Within r2SCAN, Gd4FeO4Se4 [C2/m] is found to have a states at the Fermi level per eV per atom of its element (Gd 5d) of 0.033, a states at the Fermi level per eV per atom of its element (Gd 4f) of 0.007, a states at the Fermi level per eV per atom of its element (Fe 3d) of 0.14, a states at the Fermi level per eV per atom of its element (O 2p) of 0.020 and a states at the Fermi level per eV per atom of its element (Se 4p) of 0.47.

orthorhombic La₃ZnO [Imma, No. 74] was studied in r2SCAN+rVV10, where its states at the Fermi level per eV per atom of its element (La 5d) equals 0.81, its states at the Fermi level per eV per atom of its element (La 4f) equals 0.095, its states at the Fermi level per eV per atom of its element (Zn 3d) equals 0.012 and its states at the Fermi level per eV per atom of its element (O 2p) equals 0.039.

Within r2SCAN, cubic Ni₃MoTe₄ [P-43m, No. 215] is found to have a states at the Fermi level per eV per atom of its element (Ni 3d) of 0.94, a states at the Fermi level per eV per atom of its element (Mo 4d) of 0.66, a states at the Fermi level per eV per atom of its element (Te 5s) of 0.004 and a states at the Fermi level per eV per atom of its element (Te 5p) of 0.40.

Within r2SCAN, tetragonal Ca₂Rh₄GaGe₃ [P-4m2, No. 115] is found to have a states at the Fermi level per eV per atom of its element (Ca 3d) of 0.30, a states at the Fermi level per eV per atom of its element (Rh 4d) of 0.43, a states at the Fermi level per eV per atom of its element (Ga 4s) of 0.065, a states at the Fermi level per eV per atom of its element (Ga 4p) of 0.42, a states at the Fermi level per eV per atom of its element (Ge 4s) of 0.049 and a states at the Fermi level per eV per atom of its element (Ge 4p) of 0.36.